According to LAK on r2SCAN geometries, an In atom (neighbours O at 2.05, 2.08, 2.09, 2.26 and 2.45 Å; nearest metal Zn at 2.92 Å; 6.3 Å from the defect) at an O vacancy holding one H (charge 0; as H on metal; the missing O was bonded to 2 In and 1 Ga; nearest metals Ga at 1.7 Å, In at 2.0 Å, In at 2.4 Å, Ga at 3.3 Å and Zn at 3.4 Å) in amorphous InGaZnO4 generated with a cooling rate of 3 K/ps (remark: not checked against measurements; a learned potential made the glass; it may ionize in a larger cell; the isotropic part lacks core polarization; this form is never the stable one in HSE06) has a ¹¹⁵In Fermi contact hyperfine coupling of 243 MHz, a principal hyperfine parameter Aii of ¹¹⁵In (smallest in magnitude) of 238 MHz, a ¹¹⁵In A-tensor principal value (middle by absolute value) of 238 MHz and a ¹¹⁵In hyperfine interaction along the principal axis of strongest coupling of 253 MHz.